Computed values

Task: estimate the r2SCAN result for YAuIn (P6<sub>3</sub>/mmc).
Answer: interband contribution to ε<sub>2</sub> at 3 eV 9.0 and interband contribution to ε<sub>2</sub> at 5 eV 6.1

Task: estimate the r2SCAN+rVV10 result for Ta<sub>2</sub>TeSe<sub>2</sub> (C2/m).
Answer: interband contribution to ε<sub>2</sub> at 0.5 eV 18, interband contribution to ε<sub>2</sub> at 0.75 eV 14, interband contribution to ε<sub>2</sub> at 1 eV 16, interband contribution to ε<sub>2</sub> at 1.25 eV 9.7, interband contribution to ε<sub>2</sub> at 1.5 eV 9.5 and interband contribution to ε<sub>2</sub> at 2 eV 10

Task: estimate the r2SCAN result for Ni<sub>5</sub>InGa<sub>2</sub> (I4/mmm).
Answer: interband contribution to ε<sub>2</sub> at 0.5 eV 55, interband contribution to ε<sub>2</sub> at 0.75 eV 45, interband contribution to ε<sub>2</sub> at 1 eV 33, interband contribution to ε<sub>2</sub> at 1.25 eV 26, interband contribution to ε<sub>2</sub> at 1.5 eV 20 and interband contribution to ε<sub>2</sub> at 2 eV 13

Task: estimate the r2SCAN result for Ca<sub>2</sub>NiAu<sub>3</sub>Al<sub>4</sub> (P-4m2).
Answer: interband contribution to ε<sub>2</sub> at 0.5 eV 87, interband contribution to ε<sub>2</sub> at 0.75 eV 83, interband contribution to ε<sub>2</sub> at 1 eV 38, interband contribution to ε<sub>2</sub> at 1.25 eV 21, interband contribution to ε<sub>2</sub> at 1.5 eV 17 and interband contribution to ε<sub>2</sub> at 2 eV 13

Q: What does r2SCAN give for YAg2F6 (Immm)?
A: The interband contribution to ε<sub>2</sub> at 0.5 eV is 1.1, the interband contribution to ε<sub>2</sub> at 0.75 eV is 0.76, the interband contribution to ε<sub>2</sub> at 1 eV is 0.38, the interband contribution to ε<sub>2</sub> at 1.25 eV is 0.28, the interband contribution to ε<sub>2</sub> at 1.5 eV is 0.28 and the interband contribution to ε<sub>2</sub> at 2 eV is 0.06.

Q: What does r2SCAN give for VSiP (C2/m)?
A: The interband contribution to ε<sub>2</sub> at 3 eV is 31 and the interband contribution to ε<sub>2</sub> at 5 eV is 20.

Q: What does r2SCAN give for Pd<sub>8</sub>Sn<sub>2</sub>Bi (C2/m)?
A: The interband contribution to ε<sub>2</sub> at 3 eV is 10 and the interband contribution to ε<sub>2</sub> at 5 eV is 6.6.

Task: estimate the r2SCAN+rVV10 result for CaTi<sub>8</sub>S<sub>16</sub> (P-3m1).
Answer: interband contribution to ε<sub>2</sub> at 0.5 eV 0.50, interband contribution to ε<sub>2</sub> at 0.75 eV 0.48, interband contribution to ε<sub>2</sub> at 1 eV 6.7, interband contribution to ε<sub>2</sub> at 1.25 eV 6.7, interband contribution to ε<sub>2</sub> at 1.5 eV 7.4 and interband contribution to ε<sub>2</sub> at 2 eV 11